We ran r2SCAN on an O atom (bonded to 1 In and 3 Zn at 1.90 to 2.18 Å) in amorphous In-Zn oxide (In:Zn = 1:1) (defect-free, quenched sample 2) (remark: such values missed their lab check; a learned potential made the glass) and found that its quadrupole coupling C_Q of ¹⁷O is 1.34 MHz and its field-gradient asymmetry η is 0.43.
We ran transition-state theory on r2SCAN+rVV10 on the reaction Me* → CH2* + H* (ligand's decomposition on a metal; following CH4 → Me* + H) on bare Mo(110) surface (1.12 nm² supercell) and found that its log10 of the rate constant of crossing the barrier in s⁻¹ (100 °C) is 5.7, its log10 of the rate constant of crossing the barrier in s⁻¹ (200 °C) is 7.3, its log10 of the rate constant of crossing the barrier in s⁻¹ (300 °C) is 8.3 and its log10 of the rate constant of crossing the barrier in s⁻¹ (400 °C) is 9.1.
We ran LC-ωPBE-D3(BJ)/SMD//B3LYP-D4 on the aqueous cleavage of the Si-O bond of SiF3-OSiH3 (a cluster model of SiO2) by HF (3 further explicit waters, etchant at 1 mol/L, associative path) (remark: this method missed its lab check; in ωB97M-V/SMD it lies below a neighboring minimum, so is no barrier from that side) and found that its Gibbs energy of the third transition state relative to the separated reactants (H transfer, 25 °C) is 7.5 kJ/mol.
When gaseous OsCl3 (name: osmium trichloride) is calculated with binary-encounter-Bethe (BEB) theory on Hartree-Fock orbitals with an ωB97M-V threshold (remark: not checked against measurements; Hartree-Fock's electronic state may differ from DFT's), the peak total electron-impact ionization cross section is 13.4 Å² and the electron energy at the peak of the ionization cross section is 74 eV.
When gaseous IrOI2⁺ (singlet, cation of: diiodooxoiridium) is calculated with ωB97X-D3(BJ) (remark: a ground state's spin is unsure), the harmonic wavenumber (mode 1 of 6 in ascending order) is 70 cm-1, the harmonic wavenumber (mode 2 of 6 in ascending order) is 128 cm-1, the harmonic wavenumber (mode 3 of 6 in ascending order) is 167 cm-1, the harmonic wavenumber (mode 4 of 6 in ascending order) is 248 cm-1, the harmonic wavenumber (mode 5 of 6 in ascending order) is 263 cm-1 and the harmonic wavenumber (mode 6 of 6 in ascending order) is 1089 cm-1.
When SiFCH3(ads) → SiCH3(ads) + F(ads) on Si-terminated NiSi2(111) is calculated with rev-vdW-DF2 (remark: not checked against measurements), the reaction energy (each species adsorbed separately) is -0.24 eV.
We ran r2SCAN ΔSCF on a Zn atom (neighbours O at 1.90, 1.99, 2.01 and 2.06 Å; nearest metal Ga at 2.73 Å; 2.07 Å from the defect) at an O vacancy (charge +2; the missing O was bonded to 1 In and 3 Zn; nearest metals Zn at 2.1 Å, In at 2.2 Å, Zn at 2.7 Å, Zn at 2.8 Å and Ga at 3.3 Å) in InGaZnO4 (amorphous, low density, 5.53 g/cm³) (remark: not checked against measurements; a learned potential made the glass; without the cell's charged background, about 0.2 eV higher per unit of positive charge) and found that its core-level Zn 2p binding-energy shift (relative to its element's mean in the defect-free film) is 0.59 eV.
We ran RPBE on S dopant at the fcc-Cu Σ17[001](410) STGB (area per solute atom of 0.79 nm²) (remark: the same calculation in r2SCAN missed its lab check) and found that its segregation energy from a substitutional site in bulk Cu (negative if bound) (most stable site) is -0.86 eV.